amorphous TiO2 with 4.1 OH per nm², HfCl4 adsorbed, 1.46 nm² cell, gas at 10 Pa by transition-state theory on rev-vdW-DF2//r2SCAN+rVV10 (remark: not checked against measurements; one patch of a glass that a learned potential made) => log10 of the equilibrium fractional coverage of the molecular (non-dissociated) precursor state at 250 °C, ignoring its reactions 0.0